We ran HSE06 (partly with r2SCAN force constants) + T-matrix and Boltzmann transport on interstitial H in diamond-cubic Ge (Fd-3m) (charge +1, no free-carrier scattering, 1e20 defects/cm³, 300 K, relaxation-time approximation) (remark: the same calculation in r2SCAN missed its lab check on dopants that give free carriers; rough, as an atom is too loosely held to be harmonic) and found that its phonon frequency (below which 50% of the heat is carried) is 1.3 THz and its phonon mean free path (below which 50% of the heat is carried) is 640 nm.
When a gallium substitutional on aluminum (Ga(Al)) in AlAs (aluminum arsenide) (BTE-RTA at 300 K, neutral defect density of 1e20 cm^-3) is calculated with HSE06 (partly with r2SCAN force constants) + T-matrix and Boltzmann transport (remark: the same calculation in r2SCAN missed its lab check), the phonon frequency (below which 50% of the heat is carried) is 2.0 THz and the phonon mean free path (below which 50% of the heat is carried) is 240 nm.
We ran r2SCAN + T-matrix and Boltzmann transport on Ag on Al's site in alpha-Al2O3 (R-3c) (charge -2, Ag relaxed off the site, no free-carrier scattering, 1e20 defects/cm³, 300 K, relaxation-time approximation) (remark: this method missed its lab check on dopants that give free carriers; the defect's scattering is probably a little low; may not be converged in the phonon mesh) and found that its phonon frequency (below which 50% of the heat is carried) is 5.2 THz and its phonon mean free path (below which 50% of the heat is carried) is 34 nm.
When tin at a substitutional site (Sn(C)) in C (carbon) (Fd-3m, cubic) (BTE-RTA at 300 K, neutral defect density of 1e20 cm^-3) is calculated with HSE06 (partly with r2SCAN force constants) + T-matrix and Boltzmann transport (remark: the same calculation in r2SCAN missed its lab check; from a small supercell, whose images affect the defect strongly), the phonon frequency (below which 50% of the heat is carried) is 12 THz and the phonon mean free path (below which 50% of the heat is carried) is 130 nm.